hexagonal Cr$_{2}$Se$_{3}$O$_{9}$ (P6$_{3}$/m, hexagonal) by PBE+U => formation energy -1.6 eV per atom
orthorhombic Au$_{2}$SiP$_{2}$ (Cmcm, orthorhombic) by PBE => computed band gap 0.0 eV